Within MS-PBEl, Fe2Ni3Au (P4/mmm) is found to have an average DOS within approximately ±0.2 eV of the Fermi level of 0.771 states/eV per atom, a spin polarisation near the Fermi level of -61.12 % and a maximum local spin moment of 2.858 Bohr magnetons.

PtIn2 (I4/mcm) was studied in LDA (VWN) (remark: doubtful), where its average DOS within approximately ±0.2 eV of the Fermi level equals 0.373 states/eV per atom.

Within HSE06 hybrid DFT, Ta5Ru (C2/m) (+1.5% uniaxial strain along [010]) is found to have an average DOS within approximately ±0.2 eV of the Fermi level of 0.544 states/eV per atom, a strain-induced change in total energy of 2.800 meV per atom and an applied uniaxial stress (σ > 0 for tension) of 3.361 GPa.

Ni2In3 (P-3m1) (-0.8% uniaxial strain along [11-20]) was studied in mBEEF, where its average DOS within approximately ±0.2 eV of the Fermi level equals 0.310 states/eV per atom.